At the HSE06+D3 level, Ca2Al2Te5 [P-3m1] (+1.6% biaxial strain in the (0001) plane) shows a calculated minimum direct band gap of 0.949 eV, an E_strain of 4.076 meV atom⁻¹ and a mean in-plane stress σ_∥ (positive = tensile) of 1.117 GPa. At the PBE0@PBE level, ordered MgGe0.5Si0.5O3 [Cc] ([001] axis strained uniaxially by -1.2%) shows a calculated minimum direct band gap of 6.288 eV.